First-principles data

## NbWMoFe (Imm2)
SevenNet-0 (machine-learned potential) results
atomic volume: 15.3 Å3/atom

## In4Pt (Pm-3m), on the lattice of CoIn4
r2SCAN-L results
N(E) within ~0.2 eV of EF: 0.455 states/eV per atom

## ordered In0.8Al0.2N (R3m), -4.5% uniaxial strain along [1-100]
GFN1-xTB (tight binding) results
remark: without LO-TO splitting
highest phonon wavenumber at q = 0 (without LO–TO splitting): 512 cm-1

## Co4NiTa (F-43m)
r2SCAN results
density ρ: 11.05 g/cm^3
average nearest-neighbour interatomic distance: 2.462 Å
lattice parameter a: 6.587 Å
average distance from Co to its 6 nearest neighbors: 2.329 Å